Computed values

* clean Ir(111) surface, surface Ir atom (bonded to 9 Ir, and to O of the adsorbate; level with the adsorbate-free surface's top heavy atom) beside reacted SOCl2 (split into OS (on Ir) and 2 × Cl (on Ir)), coverage 0.98 per nm²: r²SCAN ΔSCF on r²SCAN+rVV10 geometries (remark: other products may be lower) Ir 4f7/2 binding energy (referenced to the Fermi level, calibrated to one measured line) 60.67 eV, Ir 4f7/2 binding energy shift relative to the substrate peak -0.14 eV, initial-state contribution to the Ir 4f7/2 core-level shift relative to the substrate peak -0.20 eV, screening component of the substrate-referenced iridium 4f7/2 binding-energy shift 0.06 eV